Formula, Symmetry, Functional, Theoretical band gap [eV]
β-Ca2SiO4, P21/c, DD-RSH-CAM, 8.56